First-principles data

At the r2SCAN meta-GGA level, a Pb_Li center in triclinic NiLiSO4F (P-1) (1 in 4) shows a lattice constant a of 5.233 angstrom, a lattice parameter b of 5.590 angstrom, a cell length c of 7.162 angstrom, an average bond length at the dopant site (4 nearest neighbors) of 2.488 angstrom and a relative change in mean atomic volume of 6.657 %.
At the DFT (PBEsol) level, hexagonal Co3Cr (P63/mmc) (remark: doubtful) shows a V/N of 10.2 Å³ per atom.
At the GW (G0W0@HSE06) level, monoclinic Zn2SrRb2SeS3 (Cm) shows a calculated E_gap of 3.94 eV.
At the SCAN+rVV10 level, a neutral V_O center in double perovskite La2MgGeO6 (30-atom cell, from the pure elements) (remark: doubtful: it includes the strain energy of another functional's geometry) shows an energy of formation of 5.68 eV.
According to N12, a neutral V_F center (site 2 of 3) in orthorhombic Y2CsF7 (Cmmm) (40-atom cell) (remark: doubtful) has a net spin magnetisation per cell of 0.470 Bohr magnetons and a highest spin moment of any atom of 0.072 Bohr magnetons.
At the r2SCAN meta-GGA level, the (101) surface plane of tetragonal Ru2SrGe2 (I4/mmm) (4.0 Å film) shows a surface energy per unit area of 1.61 J/m2.
According to rev-vdW-DF2, a neutral V_S center (site 2 of 5) in trigonal W3NbS5Se3 (P3m1) (36-atom cell) has a density of states within about 0.4 eV of the Fermi energy of 0.252 states/eV per atom.
At the HSE06 hybrid DFT level, the (100) surface plane of tetragonal Ga5HfMg2 (I4/mmm) (8.0 Å film) (remark: doubtful: it includes the strain energy of another functional's geometry) shows a surface energy per unit area of 0.95 J/m2.
According to vdW-DF2, a Zn_Ga center in tetragonal Ga2NiFe (P4/mmm) (1 in 16) (remark: doubtful: it includes the strain energy of another functional's geometry) has a substitution energy E_sub of -0.15 eV.
According to r2SCAN meta-GGA, a Zr_Nb center in tetragonal VNbGe2Sb2 (P4mm) (1 in 4) has a substitution energy E_sub of -0.67 eV.
At the DFT (PBEsol) level, tetragonal RhZnYGe2 (I-4m2) shows a V/N of 17.2 Å³ per atom.
At the DFT-LDA level, P substituting for Ge (site 4 of 8) in Sn3Ge8Si (P3m1) (1 in 24) (remark: doubtful: it includes the strain energy of another functional's geometry) shows a substitution energy E_sub of 0.01 eV.
According to r2SCAN+D3(BJ), a neutral Mg vacancy (site 1 of 4) in Mg2CdZnO4 (Pm) (32-atom cell, from the pure elements) (remark: doubtful: it includes the strain energy of another functional's geometry) has an energy of formation of 8.77 eV.
According to DFT-LDA, a nanosheet of monoclinic Bi5SbSe3Te6 (Cm) (2 layers) (remark: doubtful) has a valence band maximum below the vacuum level of 5.33 eV.
According to SevenNet-l3i5 (machine-learned potential), hexagonal Al6Ga2Fe (P-62m) has a V/N of 15.7 Å³ per atom.
According to HSE06 hybrid DFT, monoclinic TiMn2S4 (C2/m) (remark: doubtful: the run may have ended in a false, metastable or unconverged electronic or spin state) has a density of states within about 0.2 eV of the Fermi energy of 0.250 states/eV per atom, a spin polarization around the Fermi energy of 70.69 % and a highest spin moment of any atom of 3.879 Bohr magnetons.
According to BEEF-vdW, the (10-10) surface plane of trigonal Zr3Hf2N4 (P-3m1) (11.1 Å film) has a calculated E_gap of 0.00 eV.
At the r2SCAN meta-GGA level, a neutral S_Se center (site 3 of 3) in monoclinic ordered Hg0.5Zn0.5S0.5Se0.5 (Cm) (48-atom cell, from the pure elements) shows an energy of formation of -0.18 eV.
At the PET-MAD-S 1.6+D3(BJ) (machine-learned potential) level, a Ga_Sb center in tetradymite-type Sb2SeTe2 (1 in 14) shows a substitution energy E_sub of -0.25 eV.
According to HSE06 hybrid DFT, the (101) surface plane of tetragonal InRu4Sc5 (P4/mmm) (9.4 Å film) (remark: doubtful: it includes the strain energy of another functional's geometry) has a surface energy per unit area of 2.09 J/m2.
At the HSE06 hybrid DFT level, HfCu4Zn (F-43m) shows a density of states within about 0.4 eV of the Fermi energy of 0.211 states/eV per atom.
At the DFT (PBEsol) level, a (110) thin film of Zn2Ag6Au (about 11 Å thick (on the ordered crystal's own axes), with In for the outermost Ag) (remark: doubtful: the cells may differ in a second way, such as a distortion that only some of them made, so their differences needn't come from the stated change) shows a workfunction of 4.31 eV.
At the HSE06 hybrid DFT level, orthorhombic CoB (Pnma) shows an arithmetic mean of the Voigt and Reuss shear moduli of 178.6 GPa, an isotropic Young's modulus in the Voigt–Reuss–Hill (VRH) scheme of 456.6 GPa, an isotropic Poisson ratio (VRH) of 0.278, a longitudinal sound velocity vl (polycrystalline) of 8.629 km s⁻¹, an aggregate shear-wave velocity VS of 4.783 km s⁻¹ and a ΘD (elastic) of 813.4 K. Measurements on CoB (Pnma) find a Debye temperature of 696 K (calorimetric, low-temperature specific heat).
At the r2SCAN+rVV10 level, tetragonal PdRhFe2 (P4/mmm) shows a density of states within about 0.4 eV of the Fermi energy of 0.611 states/eV per atom and a highest spin moment of any atom of 3.386 Bohr magnetons.